Calculated properties

AsPd<sub>8</sub>Te<sub>2</sub> (C2/m, monoclinic) | r²SCAN | real part of the dielectric function at 633 nm -1.9 | dielectric loss factor ε″ at 633 nm wavelength 16
Cl<sub>8</sub>CuGa<sub>2</sub> (P2<sub>1</sub>/c, monoclinic) | r2SCAN+U+rVV10 | Cu-site V<sub>zz</sub> -16.0 ×10²¹ V/m² | asymmetry parameter of the electric field gradient at Cu 0.01 | magnitude of C<sub>Q</sub>(Cu) 85.2 MHz | highest Cu NQR frequency 42.6 MHz | Ga-site V<sub>zz</sub> 7.35 ×10²¹ V/m² | asymmetry parameter of the electric field gradient at Ga 0.90
Ga<sub>8</sub>Y<sub>2</sub>Zn (P4/mmm, tetragonal) | r²SCAN | reflectance at 450 nm 71 % | reflectance at 550 nm 74 % | reflectance at 633 nm 72 % | reflectance at 650 nm 71 %
CoPt<sub>4</sub> (I4/m, tetragonal) | r2SCAN with spin–orbit coupling | magnetocrystalline anisotropy constant -2.61 MJ/m³ | magnetocrystalline anisotropy energy -1.2 meV per magnetic atom | spin magnetisation 0.59 T
GaHf<sub>4</sub>S<sub>8</sub> (R-3m, rhombohedral) | r²SCAN | modulus of rigidity (G) 23.3 GPa | modulus of elasticity 54.0 GPa | Poisson ratio 0.16 | density ρ 5.44 g cm⁻³ | bulk modulus 16.6 GPa | universal elastic anisotropy index 5.6
BaO<sub>5</sub>Os (Imm2, orthorhombic) | r²SCAN | electron effective mass m<sub>e</sub>* along the b direction 1.9 m0 | electron m* (∥ a) 6.0 m0 | effective electron mass in the c direction 13 m0
cubic perovskite BaO<sub>3</sub>Sn | r2SCAN shifted to the HSE06 gap | direct absorption coefficient at 589 nm 0.00 per μm | maximum theoretical PV efficiency for a 0.5-micrometer-thick absorber (direct absorption only) 4.0 %
RbPuSnBr6 (P1) | r2SCAN+rVV10 | E<sub>f</sub> -1.57 eV atom⁻¹